Simulation summary

- Ga2SiS (110) (space group I-42d), 7.8 Å thick film: PBEsol+D3(BJ) E_vac − E_VBM 5.15 eV
- Cu2SnBr6, sheet: r2SCAN+D3(BJ) E_vac − E_VBM 5.98 eV
- ZnSrBaP2 (100) (space group Cmc21), 4.2 Å thick film: sX-LDA E_vac − E_VBM 2.83 eV
- ZnYPS, 2D form: HISS E_vac − E_VBM 7.02 eV